First-principles data

[Fe(C2H5O7P2)(H2O)4]- in aqueous media, octahedral, quintet, ligand bound by 2 phosphoryl O, protonated at alcohol O and phosphoryl O; ligand, in any protonation state: 1-hydroxyethane-1,1-diphosphonate by B3LYP-D4/C-PCM with no outer waters => shortest bond length from Fe to the ligand's phosphoryl O 2.027 Å, longest bond length from Fe to the ligand's phosphoryl O 2.169 Å, shortest bond length from Fe to water 2.179 Å, longest bond length from Fe to water 2.229 Å